Calculated properties

GW (G0W0@PBEsol) predicts that Al2PAs (P3m1) (at 1.5 GPa) has a calculated minimum direct band gap of 2.594 eV.
HSE06 gives GeSiO4 (Cmmm, orthorhombic) (+0.5% [100] uniaxial strain) a calculated minimum direct band gap of 4.341 eV.
When ZnO (F-43m) is measured, the band gap is 3.27 eV (zinc blende). HSE06@PBE predicts that ZnO (F-43m) has a calculated minimum direct band gap of 2.398 eV.
HSE06@PBE gives Na2YS2F (Cmmm) a calculated minimum direct band gap of 2.706 eV.